DFT results

At the DFT-HSE06 level, In3GaN2SbAs (Cm) shows a calculated band-gap energy of 0.0 eV.
At the HSE12 level, Ag2O4SiZn (Pc, No. 7) (under uniaxial strain of -1% in the [001] direction) shows a calculated band-gap energy of 2.7 eV.